Simulation summary

When a H-on-O substitution (H_{O}) (site 4 of 4) in Al2SiO5 (Pnnm) (1/20 substitution) is calculated with HSE06 hybrid DFT, the ΔE_sub is 7.5 eV. When TiSnPtS6 (R3) is calculated with HSEsol, the electron effective mass is 1.13 m₀. We ran DFT (PBEsol) on NaCdP (F-43m) and found that its Voigt–Reuss–Hill shear modulus is 29.75 GPa, its Hill Young's modulus EH is 74.78 GPa, its C11 is 97.53 GPa, its C12 is 28.16 GPa, its C44 is 26.84 GPa and its Poisson's ratio (Hill) is 0.257. When an Al-on-Mg substitution (Al_{Mg}) (site 2 of 3) in Mg5RhCu4 (P4/mmm) (1/20 substitution) is calculated with DFT (PBEsol) (remark: doubtful), the ΔE_sub is -0.4 eV. When a neutral vacancy on the Ni sublattice (V_{Ni}) (site 1 of 2) in PtNi6Sn (P-6m2) (24 atoms per supercell) is calculated with DFT (PBEsol), the electronic density of states near the Fermi level (within about 0.4 eV) is 1.432 states/eV per atom, the degree of spin polarisation around EF is -23.01 %, the cell spin magnetic moment is 5.089 μB and the highest spin magnetic moment among all atomic sites is 0.333 μB. We ran SevenNet-0 (machine-learned potential) on a neutral vacancy on the Cu sublattice (V_{Cu}) in Y2ScNiCu2Al3 (Amm2) (36-site supercell, all Δμ = 0 relative to the elemental phases) and found that its defect formation enthalpy ΔHf is 0.8 eV. When Sc3MnRu2 (P4/mmm) is calculated with MACE-MPA-0 (machine-learned potential), the volume is 17 A^3/atom. When the SrAg2Zn(11-20) surface (R-3m) (d_slab = 9.1 Å) is calculated with r2SCAN+SOC, the electronic density of states near the Fermi level (within about 0.2 eV) is 0.365 states/eV per atom. We ran vdW-DF-C09 on the (100) surface of CsRbSb2S4 (C2) (19.7 Å film) and found that its valence band maximum below the vacuum level is 4.3 eV. We ran rev-vdW-DF2 on CaRuIrSi2 (I-4m2) and found that its electronic density of states near the Fermi level (within about 0.4 eV) is 0.414 states/eV per atom. We ran DFT (PBEsol) on a Nb-on-Hf substitution (Nb_{Hf}) in HfZrV4 (F-43m) (1/4 substitution) and found that its electronic density of states near the Fermi level (within about 0.4 eV) is 1.709 states/eV per atom. We ran N12-SX on the Ba2SbSnP(100) surface (P2_1/m) (d_slab = 7.4 Å) and found that its valence band maximum below the vacuum level is 2.9 eV. We ran HISS on a sheet of PbSnSSe (Pm) (1 layer) and found that its calculated energy gap is 1.5 eV. When Hf3ZrCo4Ni4In4 (P-43m) is calculated with r2SCAN+rVV10, the electronic density of states near the Fermi level (within about 0.4 eV) is 0.289 states/eV per atom, the degree of spin polarisation around EF is 32.03 % and the highest spin magnetic moment among all atomic sites is 1.575 μB. When S substituting for Si (site 2 of 2) in FeSi2 (Cmce) (1 in 16) is calculated with TASK (remark: doubtful), the cell spin magnetic moment is 2 μB. When the (110) surface of BaScAuS3 (Cmcm) (11.3 Å film) is calculated with DFT (PBEsol), the valence band maximum below the vacuum level is 5.1 eV. When the (010) surface of TiCu3O4 (Cm) (5.9 Å film) is calculated with HISS, the calculated energy gap is 0.2 eV. Experiment gives bulk TiCu3O4 (phase not stated) an optical gap of 2.15 eV ((Ahν)^1/2 plot, UV-Vis DRS Tauc plot). When the InGaAlSb3(110) surface (Amm2) (d_slab = 8.2 Å) is calculated with TM (remark: doubtful: the cells may differ in a second way, such as a distortion that only some of them made, so their differences needn't come from the stated change), the vacuum work function is 4.3 eV. We ran HSE06 hybrid DFT on the CaCuIn(10-10) surface (P-62m) (d_slab = 12.7 Å) and found that its vacuum work function is 2.8 eV. When a Ga-on-In substitution (Ga_{In}) in CaLaZnIn (F-43m) (1/8 substitution) is calculated with r2SCAN+SOC, the electronic density of states near the Fermi level (within about 0.4 eV) is 0.533 states/eV per atom. We ran optPBE-vdW on the (100) surface of YNiCu (Pmma) (10.0 Å film) (remark: doubtful: it includes the strain energy of another functional's geometry) and found that its surface formation energy is 1.4 J/m^2. When a Zn-on-Ge substitution (Zn_{Ge}) in Nb2BGe (P6_3/mmc) (1/8 substitution) is calculated with MACE-MPA-0 (machine-learned potential), the ΔE_sub is 0.9 eV. We ran DFT (PBEsol) on the Be2SeTe(110) surface (I-42d) (d_slab = 5.7 Å) and found that its calculated energy gap is 1.3 eV. When LiBaP (P6_3/mmc) is calculated with HSEsol, the calculated minimum direct band gap is 1.600 eV.